First-principles data

1. Ba₂ScHO₃ in I4mm, #107: r2SCAN ω_max 968 cm⁻¹, maximum longitudinal phonon frequency at the Gamma point 968 cm⁻¹, phonon band center 322 cm⁻¹, θD (from mean phonon frequency) 617 K, widest phononic band gap 125 cm⁻¹, zero-point energy 59.8 meV/atom
2. AuCrSe₄ in P2/m, #10: r2SCAN (remark: may be too low, without LO-TO splitting) ω_max 277 cm⁻¹
3. Ca3AlN3 in Cmce: r2SCAN ω_max 710 cm⁻¹, maximum longitudinal phonon frequency at the Gamma point 710 cm⁻¹, phonon band center 335 cm⁻¹, θD (from mean phonon frequency) 642 K, widest phononic band gap 25 cm⁻¹, zero-point energy 62.2 meV/atom
4. Sc4As3S in Cmmm: r2SCAN ω_max 288 cm⁻¹, phonon band center 196 cm⁻¹, θD (from mean phonon frequency) 375 K, widest phononic band gap 0 cm⁻¹, zero-point energy 36.4 meV/atom, constant-volume specific heat capacity at 298 K 0.422 J g⁻¹ K⁻¹
5. BaVN₃ in Cmcm, #63: r2SCAN (remark: has imaginary modes; may be too low, without LO-TO splitting) ω_max 1182 cm⁻¹
6. LaZn5 in P6/mmm: r2SCAN ω_max 230 cm⁻¹, phonon band center 126 cm⁻¹, θD (from mean phonon frequency) 242 K, widest phononic band gap 0 cm⁻¹, zero-point energy 23.4 meV/atom, constant-volume specific heat capacity at 298 K 0.311 J g⁻¹ K⁻¹
7. Al₄SiC₄ in P6₃mc, #186: r2SCAN ω_max 917 cm⁻¹, phonon band center 500 cm⁻¹, θD (from mean phonon frequency) 958 K, widest phononic band gap 29 cm⁻¹, zero-point energy 92.9 meV/atom, constant-volume specific heat capacity at 298 K 0.770 J g⁻¹ K⁻¹
8. Cs₆K₃AlSb₄ in P6₃/mmc, #194: r2SCAN+rVV10 ω_max 305 cm⁻¹, maximum longitudinal phonon frequency at the Gamma point 305 cm⁻¹, phonon band center 83 cm⁻¹, θD (from mean phonon frequency) 159 K, widest phononic band gap 113 cm⁻¹, zero-point energy 15.4 meV/atom
9. Ti₆Ge₅ in Ibam, #72: r2SCAN ω_max 379 cm⁻¹, phonon band center 204 cm⁻¹, θD (from mean phonon frequency) 391 K, widest phononic band gap 0 cm⁻¹, zero-point energy 37.9 meV/atom, constant-volume specific heat capacity at 298 K 0.386 J g⁻¹ K⁻¹
10. Cu₂ZnSiTeS₃ in Cm, #8: r2SCAN ω_max 501 cm⁻¹, maximum longitudinal phonon frequency at the Gamma point 501 cm⁻¹, phonon band center 209 cm⁻¹, θD (from mean phonon frequency) 401 K, widest phononic band gap 85 cm⁻¹, zero-point energy 38.9 meV/atom
11. CuMg₃₀AlO₃₂ in P4/mmm, #123: r2SCAN ω_max 741 cm⁻¹, maximum longitudinal phonon frequency at the Gamma point 741 cm⁻¹, phonon band center 397 cm⁻¹, θD (from mean phonon frequency) 761 K, widest phononic band gap 0 cm⁻¹, zero-point energy 73.8 meV/atom
12. ilmenite-type TlSbO₃ in R3̄, #148: r2SCAN+rVV10 ω_max 666 cm⁻¹, maximum longitudinal phonon frequency at the Gamma point 663 cm⁻¹, phonon band center 329 cm⁻¹, θD (from mean phonon frequency) 631 K, widest phononic band gap 115 cm⁻¹, zero-point energy 61.2 meV/atom
13. Sc2Co3Si in P63/mmc: r2SCAN ω_max 361 cm⁻¹, phonon band center 212 cm⁻¹, θD (from mean phonon frequency) 407 K, widest phononic band gap 9 cm⁻¹, zero-point energy 39.4 meV/atom, constant-volume specific heat capacity at 298 K 0.463 J g⁻¹ K⁻¹
14. NiPdGe in P4/nmm: r2SCAN ω_max 307 cm⁻¹, phonon band center 173 cm⁻¹, θD (from mean phonon frequency) 332 K, widest phononic band gap 0 cm⁻¹, zero-point energy 32.2 meV/atom, constant-volume specific heat capacity at 298 K 0.295 J g⁻¹ K⁻¹
15. Ba4Ti3O10 in Fmm2: r2SCAN ω_max 770 cm⁻¹, maximum longitudinal phonon frequency at the Gamma point 676 cm⁻¹, phonon band center 303 cm⁻¹, θD (from mean phonon frequency) 581 K, widest phononic band gap 24 cm⁻¹, zero-point energy 56.3 meV/atom
16. RbHgF₅ in C2/m, #12: r2SCAN (remark: may be too low, without LO-TO splitting) ω_max 629 cm⁻¹